Computed values

Crystal	Case	Theory	Net moment [μB per atom]
brannerite-type MnV$_{2}$O$_{6}$	(010) in-plane biaxial strain of -3%, no out-of-plane cell relaxation	PBEsol	0.55
cubic perovskite CaRuO$_{3}$	-	HSE06	0.40